Calculated properties

PW6B95-D3(BJ)//ωB97X-D3(BJ) predicts that the reactant complex of the gas-phase ligand exchange RhCl(CO)2 + SiH2I2 → RhI(CO)2 + SiH2ClI (singlet) (remark: not checked against measurements) has a H_rel (298 K, separated reactants as zero) of -91.3 kJ mol⁻¹.

PW6B95-D3(BJ)//ωB97X-D3(BJ) gives the reactant complex (RC) for SiCl3(CH2CH2CH3) + Si(NH2)3 → SiCl2(CH2CH2CH3) + SiCl(NH2)3 in the gas phase (doublet; second reactant: a molecular model of a K centre, which is a threefold Si with an unpaired electron; surface modeled: silicon nitride) (remark: not checked against measurements) a H_rel (298 K, separated reactants as zero) of -22.8 kJ mol⁻¹.

r2SCAN-D4//ωB97X-D3(BJ) gives an intermediate in the gas-phase ligand-exchange reaction TaBr5 + AlCl3 → TaBr4Cl + AlBrCl2 (singlet, with both the old and the new bonds) (remark: not checked against measurements) a H_rel (298 K, separated reactants as zero) of -89.3 kJ mol⁻¹.

PBE0-D3(BJ)//ωB97X-D3(BJ) gives the gas-phase association complex of HfI4 and cyclo-(OSiH2OSiH2OSiH2OSiH2) preceding formation of Hf(OSiH2OSiH2OSiH2OSiH2I)I3 (singlet; second reactant: a molecular model of a siloxane ring of four Si; surface modeled: silica) (remark: not checked against measurements) a H_rel (298 K, separated reactants as zero) of -36.9 kJ mol⁻¹.

PBE0-D3(BJ)//ωB97X-D3(BJ) gives the product complex (PC) of SiCl3(CH2CH2CH3)(g) + Si(O)(OSiH3)3(g) → SiCl3(CH2CH2CH2)(g) + Si(OH)(OSiH3)3(g) (doublet; second reactant: a molecular model of a non-bridging oxygen, which is an Si-O radical; surface modeled: silica) (remark: not checked against measurements) a H_rel (298 K, separated reactants as zero) of -116.0 kJ mol⁻¹.

ωB97M-V//ωB97X-D3(BJ) predicts that an intermediate in the gas-phase ligand-exchange reaction TiI4 + Al(C2H5)3 → Ti(C2H5)I3 + Al(C2H5)2I (singlet, with both the old and the new bonds) (remark: not checked against measurements) has a H_rel (298 K, separated reactants as zero) of -37.0 kJ mol⁻¹.

PBE0-D3(BJ)//ωB97X-D3(BJ) predicts that the reactant complex of the gas-phase reaction HfCpCl3 + Si(OCH3)(OSiH3)3 → Hf(OSi(OSiH3)3)CpCl2 + CH3Cl (singlet; second reactant: a molecular model of a methoxy group; surface modeled: silica) (remark: not checked against measurements) has a H_rel (298 K, separated reactants as zero) of -58.0 kJ mol⁻¹.

r2SCAN-D4//ωB97X-D3(BJ) gives the reactant complex of the gas-phase protolysis WH2Cp2 + HI → WH2CpI + CpH (singlet) (remark: not checked against measurements) a H_rel (298 K, separated reactants as zero) of -36.8 kJ mol⁻¹.